First-principles data

r2SCAN meta-GGA predicts that V_O^{0} in ScAlO3 perovskite (8d site (0.19, 0.56, 0.69), O-rich conditions) has a ΔEf without atomic relaxation of 6.94 eV and a change in total magnetization of 0.0 Bohr magnetons.